We ran rev-vdW-DF2 on the reaction SiI3OCH(CH3)2* → SiI2OCH(CH3)2* + I* on Si-terminated C54-TiSi2(111) and found that its Si-I distance in the transition state (breaking bond) is 2.66 Å, its magnitude of the transition state's imaginary frequency (rigid slab) is 32 cm-1, its net Bader charge on the adsorbate in the transition state is -0.19 e and its zero-point correction to the forward barrier is -0.02 eV.